Calculated properties

Task: estimate the HSE06 result for Cl-decorated O vacancy near the interface of amorphous HfO2 on amorphous InGaZn4O7 (0.6 Å deep in a-InGaZn4O7, measured from interface 1) (remark: one site in one model; shallow levels aren't counted).
Answer: q for E_VBM ≤ EF ≤ E_CBM in a-InGaZn4O7 1 e

Q: What does r2SCAN give for extra H atom at an interstitial site near the amorphous Al2O3/amorphous InGaZn4O7 interface (z = 1.5 Å into a-Al2O3 (z = 0 at interface 2), nearest bonded atoms 1 O at q = +1 and 2 In at q = -1) (remark: one site in one model; shallow levels aren't counted)?
A: The q for E_VBM ≤ EF ≤ E_CBM in a-InGaZn4O7 is 1 e.